Calculated properties

| Formula | Symmetry | Case | Functional | Remark | Result |
|---|---|---|---|---|---|
| GaAlPSb | P3m1 | +2% biaxial strain in the (0001) plane | PET-OMAD-S (machine-learned potential) | - | mean atomic volume 25.1 Å³ per atom |
| ZrCr2MoN4 | P3m1 | - | DFT (LDA) | not the ground state; doubtful: the run may have ended in a false, metastable or unconverged electronic or spin state | magnetic moment 0.14 μB per atom |